Ga2NAs (P3m1, no. 156) | optB88-vdW | volume: 17.3 Å³/atom